First-principles data

When Cr3Ni2Si (space group I41/a) is calculated with r2SCAN+rVV10, the net spin moment is 0.00 μ_B/atom.